r2SCAN+rVV10 gives defect chalcopyrite HgIn2Se4 a calculated density of 6.19 g/cm^3, a formation energy with respect to competing phases of -22 meV per atom and a cohesive energy per atom of 2.97 eV atom⁻¹. Experiment gives it a density of 6.3 g/cm³ (defect chalcopyrite).

r2SCAN+rVV10 gives CsK2 (space group P63/mmc) a calculated density of 1.30 g/cm^3 and a cohesive energy per atom of 0.88 eV atom⁻¹.

r²SCAN gives monoclinic Sr2VO(PO4)2 (space group Cc) a calculated density of 4.26 g/cm^3, a formation energy with respect to competing phases of -15 meV per atom and a cohesive energy per atom of 5.86 eV atom⁻¹.

r2SCAN+rVV10 gives orthorhombic ThRu2P2 (space group Pnma) a calculated density of 10.09 g/cm^3, a formation energy with respect to competing phases of -33 meV per atom and a cohesive energy per atom of 6.49 eV atom⁻¹.

r²SCAN gives orthorhombic TiAg3 (space group Pmmn) a calculated density of 9.06 g/cm^3, a formation energy with respect to competing phases of 109 meV per atom, a cohesive energy per atom of 3.24 eV atom⁻¹ and a density of states at the Fermi energy of 0.43 per eV per atom.

r²SCAN gives tetragonal Ti2Cd (space group I4/mmm) a calculated density of 6.34 g/cm^3, a formation energy with respect to competing phases of -26 meV per atom, a cohesive energy per atom of 3.56 eV atom⁻¹ and a density of states at the Fermi energy of 0.56 per eV per atom.

r²SCAN gives monoclinic Y2WO6 a calculated density of 6.79 g/cm^3, a formation energy with respect to competing phases of -52 meV per atom and a cohesive energy per atom of 7.02 eV atom⁻¹. In the lab, Y2WO6 (P21/m) shows a density of 6630 kg/m³, or 6.63 g/cm³.

r2SCAN+rVV10 gives Cd2GeSiAs4 (space group I-4) a calculated density of 5.34 g/cm^3, a formation energy with respect to competing phases of 0 meV per atom and a cohesive energy per atom of 3.13 eV atom⁻¹.

r²SCAN gives monoclinic BiScSe3 (space group P21/m) a calculated density of 5.40 g/cm^3, a formation energy with respect to competing phases of 36 meV per atom and a cohesive energy per atom of 3.94 eV atom⁻¹.

r²SCAN gives Ni27GeSi26 (space group Pm-3m) a calculated density of 6.66 g/cm^3, a cohesive energy per atom of 4.87 eV atom⁻¹ and a density of states at the Fermi energy of 0.211 per eV per atom.

r2SCAN+rVV10 gives trigonal Sb3Te2S (space group P-3m1) a calculated density of 5.96 g/cm^3, a formation energy with respect to competing phases of 10 meV per atom, a cohesive energy per atom of 2.90 eV atom⁻¹ and a density of states at the Fermi energy of 0.00 per eV per atom.

r²SCAN predicts that NbMo2Re (space group Immm) has a calculated density of 12.27 g/cm^3, a formation energy with respect to competing phases of 52 meV per atom, a cohesive energy per atom of 6.44 eV atom⁻¹ and a density of states at the Fermi energy of 0.51 per eV per atom.

r²SCAN predicts that monoclinic Sr7Cu16CrO24 (space group Cm) has a calculated density of 5.48 g/cm^3, a formation energy with respect to competing phases of 85 meV per atom and a cohesive energy per atom of 4.51 eV atom⁻¹.

r2SCAN+rVV10 gives rhombohedral MgGeBr4 (space group R-3m) a calculated density of 4.15 g/cm^3, a formation energy with respect to competing phases of 13 meV per atom and a cohesive energy per atom of 3.09 eV atom⁻¹.

r²SCAN gives rhombohedral CaMgO2 (space group R-3m) a calculated density of 3.48 g/cm^3, a formation energy with respect to competing phases of 93 meV per atom and a cohesive energy per atom of 5.37 eV atom⁻¹.

r²SCAN gives monoclinic Ca2Si5N8 (space group Cc) a calculated density of 3.07 g/cm^3, a formation energy with respect to competing phases of -38 meV per atom and a cohesive energy per atom of 5.80 eV atom⁻¹.

r²SCAN predicts that ThRh2In2 (space group Cmc21) has a calculated density of 10.46 g/cm^3, a formation energy with respect to competing phases of 5 meV per atom, a cohesive energy per atom of 5.05 eV atom⁻¹ and a density of states at the Fermi energy of 0.41 per eV per atom.

r²SCAN gives tetragonal Ta3Nb5 (space group P4/mmm) a calculated density of 11.59 g/cm^3, a formation energy with respect to competing phases of 7 meV per atom, a cohesive energy per atom of 7.00 eV atom⁻¹ and a density of states at the Fermi energy of 1.40 per eV per atom.

r²SCAN gives hexagonal Y8Si11 (space group P-6m2) a calculated density of 3.97 g/cm^3, a formation energy with respect to competing phases of 156 meV per atom, a cohesive energy per atom of 5.07 eV atom⁻¹ and a density of states at the Fermi energy of 0.70 per eV per atom.

r²SCAN gives trigonal ZrSnSe4 (space group P-3m1) a calculated density of 5.33 g/cm^3 and a cohesive energy per atom of 4.17 eV atom⁻¹.

r2SCAN+rVV10 predicts that FeNbTe2 (space group P21/c) has a calculated density of 7.05 g/cm^3, a formation energy with respect to competing phases of 50 meV per atom, a cohesive energy per atom of 4.54 eV atom⁻¹ and a density of states at the Fermi energy of 0.27 per eV per atom.

r²SCAN predicts that tetragonal Pd5InSe (space group P4/mmm) has a calculated density of 10.41 g/cm^3, a formation energy with respect to competing phases of 1 meV per atom, a cohesive energy per atom of 4.04 eV atom⁻¹ and a density of states at the Fermi energy of 0.46 per eV per atom.

r2SCAN+rVV10 gives trigonal Th4Os2I3 (space group P-3m1) a calculated density of 9.64 g/cm^3, a cohesive energy per atom of 6.14 eV atom⁻¹ and a density of states at the Fermi energy of 0.52 per eV per atom.

r2SCAN+rVV10 gives tetragonal CaMg12 (space group I4/mmm) a calculated density of 1.75 g/cm^3, a formation energy with respect to competing phases of 15 meV per atom, a cohesive energy per atom of 1.86 eV atom⁻¹ and a density of states at the Fermi energy of 0.33 per eV per atom.

r2SCAN+rVV10 gives rhombohedral CuSiSbTe (space group R3m) a calculated density of 5.48 g/cm^3, a formation energy with respect to competing phases of 105 meV per atom, a cohesive energy per atom of 3.54 eV atom⁻¹ and a density of states at the Fermi energy of 0.13 per eV per atom.

r²SCAN predicts that Zr4C3N (space group R-3m) has a calculated density of 6.71 g/cm^3, a formation energy with respect to competing phases of 5 meV per atom and a density of states at the Fermi energy of 0.14 per eV per atom.

HSEsol gives Tl24Zn7SnCl40 (space group Cm) (no spin) a calculated density of 5.66 g/cm^3.

r2SCAN+rVV10 predicts that rhombohedral NaBiTe2 (space group R-3m) has a calculated density of 6.27 g/cm^3, a formation energy with respect to competing phases of -62 meV per atom and a cohesive energy per atom of 2.82 eV atom⁻¹.

r2SCAN+rVV10 gives rhombohedral Ba2PdAl (space group R3m) a calculated density of 4.44 g/cm^3, a formation energy with respect to competing phases of 38 meV per atom, a cohesive energy per atom of 3.60 eV atom⁻¹ and a density of states at the Fermi energy of 0.75 per eV per atom.

r2SCAN+rVV10 predicts that wurtzite CdS has a calculated density of 4.79 g/cm^3, a formation energy with respect to competing phases of -396 meV per atom and a cohesive energy per atom of 2.98 eV atom⁻¹. When CdS (P63mc) is measured, the density is 4.82 g/cm³ (300 K) and the cohesive energy is 2.84 eV per atom (heats of formation).

r²SCAN predicts that Co2Rh3 (space group R-3m) has a calculated density of 11.02 g/cm^3, a formation energy with respect to competing phases of 60 meV per atom, a cohesive energy per atom of 5.12 eV atom⁻¹ and a density of states at the Fermi energy of 0.95 per eV per atom.

r2SCAN+rVV10 gives tetragonal BeCdSn2As4 (space group I-4) a calculated density of 5.51 g/cm^3, a formation energy with respect to competing phases of 22 meV per atom and a cohesive energy per atom of 3.25 eV atom⁻¹.